formula	symmetry	system	functional	remark	result	experimental value
Al2NP	No. 8	-	LDA	-	directionally averaged hole effective mass (harmonic mean) 0.429 m_0	-
AsSnPS6	R3	-	r2SCAN	-	directionally averaged hole effective mass (harmonic mean) 0.472 m_0	-
SrHOF	No. 186	+4.5% shear, axes [1-100] and [11-20]	LDA	doubtful	directionally averaged hole effective mass (harmonic mean) 4.145 m_0	-
AgInSc2Se4	No. 10	-	HSE06	doubtful: the gap is so narrow that the bands may be inverted	directionally averaged hole effective mass (harmonic mean) 0.204 m_0	-
KNaNpCl6	Cm	-	HSE06	doubtful	directionally averaged hole effective mass (harmonic mean) 4.356 m_0	-
zinc-blende InP	-	+4.5% shear, axes [001] and [110]	PBEsol+D3	-	directionally averaged hole effective mass (harmonic mean) 0.131 m_0; strain energy 6.823 meV atom⁻¹; shear stress 1.915 GPa	unstrained InP (F-43m): hole mass = 0.4 m_e (298 K)
Hf3ZrO8	I-42m	-1% biaxial strain in the (001) plane	LAK	doubtful	directionally averaged hole effective mass (harmonic mean) 1.279 m_0	-
SiS2	C2221	-	PBEsol	-	directionally averaged hole effective mass (harmonic mean) 1.905 m_0	-
LiSeAsS	No. 8	-	PBEsol+D3(BJ)	doubtful	directionally averaged hole effective mass (harmonic mean) 0.097 m_0	-
Al2ScYN4	No. 119	-	v2-sregTM	-	directionally averaged hole effective mass (harmonic mean) 0.442 m_0	-
C4H4Cl2HgN2O	No. 14	at a pressure of 6 GPa	r²SCAN+rVV10	-	directionally averaged hole effective mass (harmonic mean) 4.555 m_0	-
NaLiZnS2	P3m1	+1.5% biaxial strain in the (0001) plane, other dimensions held	r2SCAN	-	directionally averaged hole effective mass (harmonic mean) 0.793 m_0; strain energy 3.198 meV atom⁻¹; mean in-plane stress (negative in compression) 1.814 GPa	-
ZnSiPSb	No. 9	-	TASK	-	directionally averaged hole effective mass (harmonic mean) 0.214 m_0	-
AuRb4I2Cl	No. 2	-	PBEsol	doubtful	directionally averaged hole effective mass (harmonic mean) 2.524 m_0	-
LuCaLiF6	No. 143	+1.6% strain applied along the [1-100] axis	SG4	doubtful	directionally averaged hole effective mass (harmonic mean) 8.658 m_0	-
CsHgN3O6	R3	-3% biaxial strain in the (0001) plane	PBEsol+D3(BJ)	doubtful	directionally averaged hole effective mass (harmonic mean) 1.239 m_0	-
ZnTe	No. 181	at a pressure of 6 GPa	r2SCAN	-	directionally averaged hole effective mass (harmonic mean) 0.316 m_0	ZnTe (F-43m) at ambient pressure: hole mass = 0.65 m_e (298 K)
TiSiC2	No. 186	+0.75% strain applied along the [11-20] axis	LDA	doubtful	directionally averaged hole effective mass (harmonic mean) 1.520 m_0	-
K2CdSiTe4	Fmm2	+0.75% biaxial strain in the (010) plane	r²SCAN+rVV10	-	directionally averaged hole effective mass (harmonic mean) 0.627 m_0; strain energy 0.594 meV atom⁻¹; mean in-plane stress (negative in compression) 0.383 GPa	-
corundum-type In2O3	R-3c	+2.25% shear strain between [0001] and [1-100]	PBEsol	doubtful: two programs disagree under PBEsol	directionally averaged hole effective mass (harmonic mean) 1.581 m_0	-
Li2BeSi	F-43m	-	r2SCAN	-	directionally averaged hole effective mass (harmonic mean) 0.111 m_0	-
C4H10Se	No. 1	+1.5% biaxial strain parallel to (010)	r2SCAN	-	directionally averaged hole effective mass (harmonic mean) 4.157 m_0	-
IrTe6Br3	R-3c	+1.5% uniaxial strain along [0001], other dimensions held	r²SCAN+rVV10	-	directionally averaged hole effective mass (harmonic mean) 0.655 m_0; strain energy 1.350 meV atom⁻¹; uniaxial normal stress (compression negative) 0.972 GPa	-
C4H4N8O2	No. 14	+2.4% strain applied along the [001] axis	rVV10	doubtful	directionally averaged hole effective mass (harmonic mean) 3.295 m_0	-
C18H10S4	P-1	at 8 GPa	r²SCAN+rVV10	-	directionally averaged hole effective mass (harmonic mean) 0.584 m_0	-
Cd4PbSe2Te3	No. 119	-	MS0	-	directionally averaged hole effective mass (harmonic mean) 0.971 m_0	-
C4Cl4S3	No. 2	at a pressure of 3 GPa	rVV10	-	directionally averaged hole effective mass (harmonic mean) 3.244 m_0	-
beta-PbO	Pbcm	-1.6% uniaxial strain along [001]	GLLB-SC	-	directionally averaged hole effective mass (harmonic mean) 3.647 m_0	-
Al4As3Sb	No. 160	-	MS-B86bl	-	directionally averaged hole effective mass (harmonic mean) 0.283 m_0	-
C4O6	No. 14	-	LDA	doubtful	directionally averaged hole effective mass (harmonic mean) 5.589 m_0	-
Au2BaF12	No. 115	-	rev-vdW-DF2	doubtful	directionally averaged hole effective mass (harmonic mean) 3.723 m_0	-
CHF3	No. 173	at a pressure of 8 GPa	HSE06+D3	doubtful	directionally averaged hole effective mass (harmonic mean) 6.250 m_0	-